rev-vdW-DF2 gives the band of the O-H stretch of hydrogen-bonded OH bonded to Si (the 3rd highest in wavenumber of 3 such; one mode per cell) at the reacting site after the step O-H* + SiMe3(NEt2) → O-SiMe2(NEt2)* + CH4 on a-SiO₂ terminated by OH at an areal density of 4.1 nm⁻² (supercell cross-section 1.5 nm²) (remark: not checked against measurements; one small patch, and a learned potential made the glass; the product may have lower forms) an IR intensity per cell with the field normal to the surface of 240 km/mol.